Computed values

| crystal | symmetry | method | remark | result |
|---|---|---|---|---|
| La$_{2}$Pd$_{3}$AlSi$_{4}$ | P$\bar{4}$m2 | DFT (r2SCAN) | - | reflectance at a wavelength of 450 nm 46 %; reflectance at a wavelength of 550 nm 48 %; reflectance at a wavelength of 633 nm 47 %; reflectance at a wavelength of 650 nm 47 % |
| KGaGeTe$_{3}$ | Cmcm | r²SCAN+rVV10 | - | average K Bader charge 0.81 e; average Ga Bader charge 0.64 e; average Ge Bader charge 0.50 e; average Te Bader charge -0.65 e |
| Rb5CeO4 | Cmmm | r²SCAN+rVV10 | - | oxygen 2p occupation number per atom 5.0; O 2p-band center vs. E$_{F}$ (occupied states) -2.71 eV |
| Sc2Ni3Pd3 | Pmmm | DFT (r2SCAN) | - | electronic density of states at the Fermi level N(E$_{F}$) 0.78 per eV per atom |
| Ba$_{4}$FeRe$_{2}$O$_{12}$ | C2/m | hybrid DFT (HSE06) | - | largest sphere-integrated Fe moment magnitude 3.50 μB |
| Y$_{2}$PO | Pmmn | DFT (r2SCAN) | - | yttrium 4d occupation number per atom 1.8; Y 4d-band center vs. E$_{F}$ (occupied states) -3.54 eV; phosphorus 3p occupation number per atom 4.0; P 3p-band center vs. E$_{F}$ (occupied states) -3.17 eV; oxygen 2p occupation number per atom 4.9; O 2p-band center vs. E$_{F}$ (occupied states) -5.63 eV |
| Ta$_{2}$Al$_{3}$ | C2/m | DFT (r2SCAN) | - | reflectance at a wavelength of 450 nm 48 %; reflectance at a wavelength of 550 nm 51 %; reflectance at a wavelength of 633 nm 53 %; reflectance at a wavelength of 650 nm 54 % |
| ScMgRh$_{4}$In$_{2}$ | P4/mmm | DFT (r2SCAN) | metallic, and in good metals electrons carry most of the heat | bulk/shear modulus ratio 2.02; speed of sound (longitudinal) 5.35 km/s; transverse sound velocity 2.92 km/s; v$_{m}$ 3.26 km/s; Debye temperature θ$_{D}$ 386 K; minimum lattice thermal conductivity κ$_{min}$ 0.98 W/(m·K) |
| Rb$_{4}$Ce$_{3}$ThS$_{8}$ | R$\bar{3}$m | r²SCAN+rVV10 | - | electronic density of states at the Fermi level N(E$_{F}$) 0.64 per eV per atom |
| RbZnAuSe$_{2}$ | Cmme | r²SCAN+rVV10 | - | m$_{e}$*[010] 0.26 mₑ; electron mass parallel to the a-axis 0.41 mₑ; m$_{e}$* along c 0.57 mₑ |
| Zr4NbC5 | I4/mmm | DFT (r2SCAN) | - | 11 component of the elastic stiffness tensor in Voigt notation 483 GPa; 12 component of the elastic stiffness tensor in Voigt notation 135 GPa; 13 component of the elastic stiffness tensor in Voigt notation 112 GPa; 33 component of the elastic stiffness tensor in Voigt notation 518 GPa; 44 component of the elastic stiffness tensor in Voigt notation 177 GPa; 66 component of the elastic stiffness tensor in Voigt notation 197 GPa |
| RbNaCo$_{2}$Cl$_{6}$ | C2/c | r²SCAN+U+rVV10 | - | shortest Co–Cl distance 2.25 Å; shortest Na–Cl distance 2.72 Å; shortest Rb–Cl distance 3.34 Å |
| TlAgZrF$_{6}$ | P312 | r²SCAN with spin–orbit coupling | - | energy separation of the spin-split valence bands 49 meV; energy separation of the spin-split conduction bands 0.00 meV; conduction-band spin-splitting constant α 0.07 eV Å |
| GaS$_{2}$ | P$\bar{1}$ | r²SCAN+rVV10 | - | average Bader volume of Ga 12.6 Å^3; average Bader volume of S 27.0 Å^3 |
| PdRhTe$_{4}$ | P2/m | r²SCAN+rVV10 | - | B$_{0}$ 60 GPa |
| Ti4V4Mo3 | C2/m | DFT (r2SCAN) | - | titanium 3d density of states at the Fermi energy per eV per titanium atom 1.08; vanadium 3d density of states at the Fermi energy per eV per vanadium atom 1.04; molybdenum 4d density of states at the Fermi energy per eV per molybdenum atom 0.47 |
| PrAuSb2 | P4/nmm | r²SCAN+rVV10 | - | lightness (L*) 79; a* value -1; b* value -1; chroma in the CIE L*a*b* colour space 1 |
| PuBrCl$_{2}$ | Cc | r²SCAN+U | - | plutonium 6d occupation number per atom 1.7; plutonium 5f occupation number per atom 5.2; normalized first moment of the occupied Pu 5f projected density of states about the VBM -0.66 eV; bromine 4p occupation number per atom 5.3; normalized first moment of the occupied Br 4p projected density of states about the VBM -2.03 eV; chlorine 3p occupation number per atom 5.3 |
| CsTl$_{2}$ScF$_{6}$ | P2$_{1}$/c | DFT (r2SCAN) | - | shortest Sc–F distance 2.02 Å; shortest Tl–F distance 2.68 Å; shortest Cs–F distance 2.90 Å |
| TiNi4Ge | C2/m | DFT (r2SCAN) | - | EFG V$_{zz}$ (Ti) -1.82 ×10²¹ V/m²; (V$_{xx}$ − V$_{yy}$)/V$_{zz}$ at the Ti site 0.53; size of the Ti NMR quadrupolar coupling C$_{Q}$ 10.9 MHz; highest Ti NQR frequency 2.26 MHz; EFG V$_{zz}$ (Ge) -5.91 ×10²¹ V/m²; (V$_{xx}$ − V$_{yy}$)/V$_{zz}$ at the Ge site 0.24 |
| Ni$_{3}$Cu | I4/mmm | DFT (r2SCAN) | - | EFG V$_{zz}$ (Cu) 0.32 ×10²¹ V/m²; (V$_{xx}$ − V$_{yy}$)/V$_{zz}$ at the Cu site 0.00; size of the Cu NMR quadrupolar coupling C$_{Q}$ 1.68 MHz; highest Cu NQR frequency 0.842 MHz |
| NiSO$_{4}$ (nickel(II) sulfate) | Cmcm | r²SCAN+U | - | B$_{0}$ 94 GPa |
| Cs$_{3}$B$_{6}$H$_{12}$S$_{4}$Br | P6$_{3}$mc | DFT (r2SCAN) | - | r2SCAN gap without SOC 5.44 eV |
| Mg2Ag5In | Pbam | DFT (r2SCAN) | - | lightness (L*) 90; a* value -1; b* value 0.00; chroma in the CIE L*a*b* colour space 1 |